{"formula": "adsorbate-free Ru(0001)", "case": "Cl atom (in Cl2Si; bonded to Si, and to Ru of the surface) of reacted Si2Cl6 (split into ClSi (on Ru), 3 × Cl (on Ru) and Cl2Si (on Ru)), adsorbate coverage of 0.99 per nm²", "xc": "r²SCAN+rVV10", "remark": "other products may be lower", "Cl–Si bond length [Å]": 2.18, "chlorine–ruthenium bond distance to the surface [Å]": 2.55, "vertical offset Δz from the highest non-H atom of the pre-adsorption surface [Å]": 2.6}
{"formula": "HfSiO4", "sg": "I41/amd", "case": "vacancy of Hf, charge +1, spin 1/2, about C1 symmetry, nucleus: Hf with 8 O at 2.05 to 2.38 Å, 2.34 Å from the atom with the most spin", "xc": "r²SCAN on HSE06 geometries", "remark": "the state is in doubt", "N↑ − N↓ in the atom's Voronoi cell [electrons]": -0.011}
{"formula": "gas-phase ion-pair formation e⁻ + AlH3(thf) → AlH3⁻ + THF⁺ + e⁻", "case": "thf: tetrahydrofuran", "xc": "CCSD(T)//ωB97X-D3(BJ)", "remark": "not checked against measurements", "thermodynamic threshold energy at 0 K [eV]": 10.12}
{"formula": "an O vacancy near the interface of amorphous HfO2 on amorphous InGaZnO4", "case": "5.1 Å into the amorphous InGaZnO4 from interface 1, at a site bonded to 2 Ga + 1 In + 1 Zn", "xc": "DFT-HSE06", "remark": "one site in one model; this method missed its lab check", "isotropic 69Ga hyperfine splitting constant of the atom bearing the most spin density, in the +1 charge state [MHz]": 2788.3}
{"formula": "Ge-Ge bond cleavage in GeH₂(GeH₃)-GeH₃ (a cluster model of germanium) by NH₂O⁻ in aqueous solution", "case": "microsolvated by 3 additional H2O, c(etchant) = 1 mol/L, direct path without an adduct", "xc": "r²SCAN-D4/SMD//B3LYP-D4", "remark": "this method missed its lab check; no saddle was found, so a constrained structure stands in for it", "free energy of TS1 (forming Ge-O, breaking Ge-Ge) relative to isolated reactants at 25 °C [kJ mol⁻¹]": 87.5}
{"formula": "H interstitial in amorphous In-Ga-O (In:Ga = 3:1)", "case": "in charge state +1, bonded as H–O(In)3 with O–In distances 2.20, 2.27, 2.37 Å, next O 2.23 Å from H", "xc": "DFT-r2SCAN", "remark": "a learned potential made the glass; this method's wavenumbers just missed their lab check", "ω(O-H), harmonic stretch [cm^-1]": 3542, "bond length d(O-H) [Å]": 0.977, "Bader charge of H [e]": 0.59}
{"formula": "Si₃N₄(0001) (β phase, clean surface)", "case": "band of the C-H stretch of CH2 bonded to C and N (the 3rd highest in wavenumber of 3 such; one mode per cell) at the reacting site after the step Hf(NEtMe)4 → Hf(NEtMe)3* + NEtMe*, 1.5 nm² per periodic cell", "xc": "DFT-PBEsol", "remark": "not checked against measurements; the product may have lower forms; rough, from few k-points", "infrared band strength per cell, summed over the two in-plane axes [km/mol]": 540}
{"formula": "adsorbed H₂S on Ge(111):Cl with every surface Ge site bearing one Cl", "case": "molecular adsorbate, areal density 0.80 nm⁻²", "xc": "r²SCAN+rVV10", "shortest adsorbate-surface S(ads)···Cl(surf) contact (non-bonded) [Å]": 3.71, "largest change in S-H bond length on adsorption [Å]": 0.001}